Calculated properties

[r2SCAN] TaTe₄ (tantalum tetratelluride) (space group P4/mcc), (100) face, 13.3 Å thick layer: workfunction = 4.9 eV